- amorphous InGaZnO_x (In/Ga/Zn molar ratio 3/1/2), Ga atom (bonded to 4 O; 3.18 Å from the defect) at interstitial H (charge +1; as a hydroxyl; nearest metals Zn at 2.4 Å, Zn at 2.5 Å, Zn at 2.7 Å, Zn at 2.8 Å and Ga at 3.1 Å): DFT-r2SCAN (remark: such values missed their lab check; a learned potential made the glass) ⁷¹Ga quadrupole coupling constant (C_Q) 22.7 MHz, quadrupole asymmetry parameter η 0.17
- gaseous MnMe, name: methylmanganese: G0W0@ωB97X-D3(BJ)//ωB97X-D3(BJ) (remark: not checked against measurements; a ground state's spin is unsure) binding energy of occupied level 1 counted down from the HOMO, degenerate levels counted once 6.8 eV, binding energy of occupied level 2 counted down from the HOMO, degenerate levels counted once 9.5 eV, binding energy of occupied level 3 counted down from the HOMO, degenerate levels counted once 10.1 eV, binding energy of occupied level 4 counted down from the HOMO, degenerate levels counted once 12.6 eV, binding energy of occupied level 5 counted down from the HOMO, degenerate levels counted once 13.1 eV, binding energy of occupied level 6 counted down from the HOMO, degenerate levels counted once 13.2 eV
- 4H-SiC (P63mc), S on C's site next to interstitial F, 4H polytype, charge 0, spin 1/2, on the hexagonal site of C, about Cs symmetry, nucleus: C with 4 Si at 1.84 to 1.88 Å, 1.84 Å from the atom with the most spin: PBEsol on HSE06 geometries (remark: probably depends on the cell's size; a mean over unlike nuclei or directions) isotropic ¹³C hyperfine coupling constant 40.8 MHz, ¹³C anisotropic hyperfine parameter b (A∥ = a + 2b) 0.56 MHz, spin density integrated over the atom's Voronoi cell 0.024 electrons
- reaction Rh(EtCp)(cod)* + O* → Rh(cyclo[CH2CH2CHCHCH2CHCHCH])(EtCp)* + OH* on Rh(111) precovered with 7.6 O per nm², 1.57 nm² cell, cod: 1,5-cyclooctadiene: harmonic transition-state theory on RPBE//rev-vdW-DF2 (remark: includes a transfer of charge that depends on the cell, and is probably overstated; the layer has a lower arrangement that the search missed; the layer rearranges into a higher form than its reference, and a lower one may exist; the search may have missed a lower arrangement of the layer; may be too fast, as any rise to the separated fragments isn't counted) lg(kf/s⁻¹) at 200 °C, site-normalised, unit coverages 4.8, lg(kf/s⁻¹) at 300 °C, site-normalised, unit coverages 6.2, lg(kf/s⁻¹) at 400 °C, site-normalised, unit coverages 7.3
- m-zirconia, chlorine atom occupying an oxygen lattice site paired with an yttrium atom occupying a zirconium lattice site (Cl_O–Y_Zr), lowest-energy configuration for each charge state: DFT-r2SCAN (remark: the supercell may bias an open shell's anisotropy; unreliable, as a carrier is only weakly bound; not checked against measurements) ∂E^f/∂ε_biax, (001) plane, tensile ε > 0, q = -1, EF = VBM -368 meV/%, strain coefficient of the formation energy for uniaxial stress along [100], tension positive, charge state q = -1, EF = VBM -83 meV/%
- gaseous AlBr3(PMe3), name: tribromo(trimethylphosphine)aluminium: binary-encounter-Bethe (BEB) theory on G0W0 levels//ωB97X-D3(BJ) (remark: not checked against measurements) ⟨σ_ion v⟩ for Maxwellian electrons at kT_e = 2 eV 9.7e-16 m³/s, ⟨σ_ion v⟩ for Maxwellian electrons at kT_e = 3 eV 7.7e-15 m³/s, ⟨σ_ion v⟩ for Maxwellian electrons at kT_e = 5 eV 4.8e-14 m³/s, ⟨σ_ion v⟩ for Maxwellian electrons at kT_e = 10 eV 2.3e-13 m³/s
- short-circuited W(110)/ZrO2(001)/W(110) capacitor with a polar Pca2_1 film, 8 cation planes thick, bcc W strained to fit the film, abrupt single-domain model, polarization counted from cubic fluorite, with 1 O added for each outermost cation at its top interface, polarized away from the top interface: LDA on r2SCAN+rVV10 geometries (remark: not checked against measurements) out-of-plane electric field E_film (negative if opposed to the polarization P) 0.1 MV/cm
- near-interface N_O in an a-HfO2/a-In3GaZn2O8 stack, d = 0.5 Å from interface 1 into a-In3GaZn2O8, first shell 1 Ga / 1 Hf / 1 Zn: DFT-HSE06 (remark: one site in one model; a metastable level; the glass itself may hold the carrier; includes a wider rearrangement of the stack; not converged with the cell's size; its depth differs with its charge; this method missed its lab check) E(+5/+4) − EV, with EV of amorphous In3GaZn2O8 2.02 eV, Ec − E(+5/+4), amorphous In3GaZn2O8 0.24 eV, E(+5/+4) − EV, with EV of amorphous HfO2 2.42 eV, Ec − E(+5/+4), amorphous HfO2 3.13 eV, E(+4/+3) − EV, with EV of amorphous In3GaZn2O8 1.47 eV, Ec − E(+4/+3), amorphous In3GaZn2O8 0.79 eV
- a-In-Zn-O (cation ratio In:Zn = 1:1), In atom (with a share of the trapped electrons; neighbours O at 2.13, 2.16 and 2.22 Å; nearest metal In at 3.09 Å; 1.66 Å from the defect) at an O vacancy (charge 0; the missing O was bonded to 2 In and 2 Zn; nearest metals In at 1.7 Å, In at 2.0 Å, Zn at 2.1 Å, Zn at 2.5 Å and In at 3.6 Å): DFT-r2SCAN (remark: such values missed their lab check, which had only other elements; a learned potential made the glass; the sign means little, as η is near 1) QCC C_Q for In-115 -194 MHz, quadrupole asymmetry parameter η 0.89
- lone Ag atom adsorbed on Cu(100) with both in-plane lattice constants expanded by 3%: r2SCAN+rVV10 adatom–Cu bond length (shortest) at the lowest-barrier diffusion transition state 2.46 Å, elevation above the unadsorbed surface's outermost atom at the activated state of the easiest hop 1.99 Å, q_Bader(TS), lowest-barrier hop -0.02 e, absolute value of the Hirshfeld-projected spin moment on the adatom, easiest-hop TS 0.00 Bohr magnetons
- Ir(CH2CHCH2)3(a) → Ir(CH2CHCH2)2(a) + CH2CHCH2(a) on Ir(111) precovered with 3.7 × 10¹⁴ NH/cm², lateral cell area: 1.61 nm²: r2SCAN+rVV10//rev-vdW-DF2 (remark: the same calculation in rev-vdW-DF2 missed its lab check on clean surfaces' barriers; counts from the reactant's rearranged layer; the top may be too high, as its layer is in a higher form than the reactant's; the search may have missed a lower arrangement of the layer; DFT didn't follow the whole path; the saddle is mainly another motion than the bond's breaking; it binds differently on the clean surface; the clean surface's value is doubtful) coverage-induced shift of the transition-state energy from its clean-surface value, both relative to the gas phase 1.51 eV
- reaction Cu(CH3)* + H* → Cu* + CH4* on Al/Cu-terminated θ-CuAl2(101): rev-vdW-DF2 breaking Cu-C bond distance at the TS 2.09 Å, C···H distance in the TS geometry (bond making) 1.77 Å, absolute value of the transition-state imaginary frequency, frozen slab 834 cm-1, net QTAIM charge on the adsorbate in the transition state -0.87 e, ZPVE correction to the forward barrier height -0.03 eV
- pre-reaction complex of the gas-phase oxidative addition MoCl4 + SiHCl3 → MoH(SiCl3)Cl4, multiplicity = 3: PBE0-D3(BJ)//ωB97X-D3(BJ) (remark: not checked against measurements) enthalpy relative to the separated reactants at 298 K -12.2 kJ/mol
- the reaction Ni(EtCp)2* → Ni(cyclo[C(CHCH3)CHCHCHCH])(EtCp)* + H* on Ni/Si-terminated NiSi(111) precovered with 2.6 N(CH3)2 per nm², 1.54 nm² cell: optB88-vdW//rev-vdW-DF2 (remark: the same calculation in rev-vdW-DF2 missed its lab check on clean surfaces' barriers) transition-state energy relative to the adsorbed reactant 1.09 eV, coverage-induced shift of the transition-state energy from its clean-surface value, both relative to the gas phase 0.55 eV
- amorphous HfO2 on amorphous InGa3Zn2O8, Hf atom (bonded to 6 O at 1.98 to 2.37 Å; 5.6 Å from the defect's centre; 1.3 Å into the amorphous HfO2 from the interface) at an O vacancy with added H (charge +3; 4.2 Å into the amorphous InGa3Zn2O8 from the interface) in a stack: DFT-HSE06 (remark: one small model of the interface; includes a wider rearrangement of the stack; atoms move off their sites; the passivant doesn't stay bonded at the defect) ground-state IAO charge of Hf 1.58 e
- the reaction SiH3Cl* → SiH2Cl* + H* on Si-terminated CoSi2(111) precovered with 3.6 CO per nm², 1.12 nm² cell: optB88-vdW//rev-vdW-DF2 (remark: not checked against measurements) reaction energy for separately adsorbed reactants and products -0.32 eV
- clean (2 × 1) Si(001) surface, band of the twist of SiH2 bonded to Cl and Ge (one mode per cell) at the reacting site after the step SiH3Cl(g) → SiH2Cl* + H* (at neighbouring atoms of two dimers in one row (bare Si and bare Ge)), A_cell = 2.4 nm²: rev-vdW-DF2 (remark: the product may have lower forms) harmonic normal-mode frequency 645 cm-1
- α-cristobalite SiO2(101) terminated by 4.9 non-geminal single silanol groups per nm², reaction O-Co(C5H5)* + HCOOH → O-Co(O2CH)* + CpH (co-reactant's ligand exchange; following O-H* + CoCp2 → O-Co(C5H5)* + CpH; the grafted Co is bonded to one O and one OH of the surface), lateral cell area of 1.63 nm²: r2SCAN+rVV10 (remark: the reference surface isn't in its lowest form) Bader charge on the reacting Co atom in the transition state 1.20 e, Bader charge on the reacting H atom in the transition state 0.40 e
- interstitial H near the interface of SiO2 on the polar faces of Al0.25Ga0.75N, 2.6 Å into the Al0.25Ga0.75N from interface 2, the N face, (000-1), of Al0.25Ga0.75N against SiO2, bonded to 1 N at charge +1, bonded to 3 Al at charge -1, Fermi level at the VBM of Al0.25Ga0.75N, against H2 molecules: HISS (remark: one site in one model; its depth differs with its charge; not checked against measurements) E_f (q = -1) 5.08 eV
- cubic AlIr (No. 221), rhodium diffusion via vacancies, Al-site substitutional–vacancy pair, vacancy also on the Al site: RPBE on r2SCAN geometries (remark: not checked against measurements; may not be converged with the cell's size) solute–vacancy binding enthalpy at 0 K (positive when the pair is bound) -0.19 eV
- gas-phase protolysis SiH3N(CH3)2 + CH3C(O)OH → SiH2(N(CH3)2)(OC(CH3)(O)) + H2: PW6B95-D3(BJ)//ωB97X-D3(BJ) (remark: the same calculation in ωB97M-V missed its lab check on activation energies) ΔH‡ (298 K, singlet path, vs. separated reactants) 69.1 kJ/mol
- hydroxylated bixbyite In2O3(111), with 3.4 bridging OH per nm², reaction O-H* + ZrCl4 → O-ZrCl3* + HCl (first ligand exchange), 1.78 nm² cell: r2SCAN+rVV10 (remark: includes a rearrangement of the surface) ΔE_ZPE for reactant adsorption before reaction 0.02 eV
- hydroxylated α-Al2O3(0001), with 5.1 terminal OH and 5.1 bridging OH per nm², recoil ejection of Al(OH) from the surface, whole Al(OH) group kicked along the outward surface normal, 3 Al–O bonds to the surface, group's Al atom 2.31 Å below the topmost atom, 1.37 nm² cell, 0 K: HSE06 on r2SCAN geometries (remark: not checked against measurements) energy required to fully detach neutral Al(OH) without re-optimisation of either fragment 10.84 eV
- reaction Mo(C6H6)(CO)3* → Mo(cyclo[CCHCHCHCHCH])(CO)3* + H* on C6H6-precovered Mo(110), C6H6 density 1.7 nm⁻², lateral cell area: 1.75 nm²: optB88-vdW//rev-vdW-DF2 (remark: the same calculation in rev-vdW-DF2 missed its lab check on clean surfaces' barriers; the barrier may be too high, as the path starts above the reactants' lowest state; the clean surface's value is doubtful; it binds differently on the clean surface) coverage-induced shift of the transition-state energy from its clean-surface value, both relative to the gas phase 0.85 eV
- first transition state in the aqueous cleavage of the Ti-N bond of Ti(OH)3-NHTi(OH)3 (a cluster model of the oxidised surface of a nitride of Ti) by HF2⁻ with NH4⁺, 3 further explicit waters, etchant at 1 mol/L, its parts already together, a path on which the metal first binds the new group; at this point: Ti-F forms: B3LYP-D4/C-PCM internuclear distance of the scissile Ti–N bond to the leaving group 2.117 Å, magnitude of the unstable-mode frequency 55 cm-1, Ti···F distance for the bond being formed 2.654 Å, angle of the bond being formed to the leaving-group bond 94 °
- the reaction Ru(EtCp)(dmpd)* → Ru(dmpd)* + (EtCp)* on Ru(0001) precovered with 7.5 NH per nm², 1.59 nm² cell, dmpd: 2,4-dimethylpentadienyl: harmonic transition-state theory on optB88-vdW//rev-vdW-DF2 (remark: the same calculation in rev-vdW-DF2 missed its lab check on clean surfaces' barriers; the layer has a lower arrangement that the search missed; DFT didn't follow the whole path; may be too fast, as any rise to the separated fragments isn't counted) log10 kf(200 °C) in s⁻¹ -1.9, log10 kf(300 °C) in s⁻¹ 0.9, log10 kf(400 °C) in s⁻¹ 2.9, log10 of the reactive sticking probability at 300 °C, assuming no blocking by the layer -7.8
- wurtzite AlN (P63mc), Ca on Al's site next to a vacancy of Al, net spin 1 μB at charge -1 and 2 μB at charge -2, in a metastable form at charge -2: DFT-HSE06 (remark: a lower electronic state was found; the pair isn't bound at some charges; from an extrapolated curve; such barriers missed their lab check, and real ones can be far lower) classical electron capture barrier at charge -1 from the configuration coordinate diagram 0.01 eV, classical hole-capture energy barrier from the crossing of the configuration-coordinate curves, initial charge -2 2.14 eV
- product complex of the gas-phase protolysis Co(EtCp)2 + N2H4 → Co(NH2NH)(EtCp) + EtCpH, doublet; EtCpH: 1-ethylcyclopentadiene: PBE0-D3(BJ)//ωB97X-D3(BJ) (remark: not checked against measurements) enthalpy relative to the separated reactants at 298 K 66.6 kJ/mol
- amorphous In-Ga oxide (In:Ga = 1:5), Ga atom (bonded to 4 O; 1.90 Å from the defect) at an O vacancy with two H 4.2 and 7.2 Å away (charge +2; as one H on metal and a hydroxyl; the missing O was bonded to 3 Ga; the metals nearest to the vacant site are Ga at 1.9 Å, Ga at 2.2 Å, Ga at 2.3 Å, Ga at 3.0 Å and Ga at 3.0 Å): HSE06 on r2SCAN geometries (remark: such values missed their lab check; a learned potential made the glass) ⁷¹Ga quadrupole coupling constant (C_Q) 18.5 MHz
- amorphous In-Ga-Zn oxide (In:Ga:Zn = 4:1:1), O atom (bonded to 3 In and 1 Zn; 2.76 Å from the defect) at an O vacancy holding two H (charge +2; as one H on metal and a hydroxyl; the missing O was bonded to 3 In; nearest metals In at 2.1 Å, In at 2.1 Å, In at 2.2 Å, In at 3.0 Å and In at 3.5 Å): DFT-r2SCAN (remark: not checked against measurements; a learned potential made the glass; the structure isn't a minimum in HSE06; without the cell's charged background, about 0.2 eV higher per unit of positive charge; with the core hole its sign may differ) O 1s BE shift (initial state only) vs. mean O BE of the defect-free film 1.14 eV, ΔEB(O 1s, initial state) with respect to the same site in the defect-free cell 0.53 eV
- Cl on O's site in amorphous In-Zn oxide (In:Zn = 1:2), mean over sites: DFT-HSE06 (remark: a learned potential made the glass; not checked against measurements; a lower hop is often missed; one hop doesn't show how mobile it is) lowest single-jump migration energy of Cl (charge +1) 1.94 eV
- cyclo-[C(CH2CH3)CH2CH2CH2CH] on Al-terminated NiAl(100): optB88-vdW//rev-vdW-DF2 (remark: the same calculation in rev-vdW-DF2 missed its lab check) adsorption energy (negative values indicate binding) -1.80 eV, formation energy w.r.t. CH4(g) + H2(g) 4.08 eV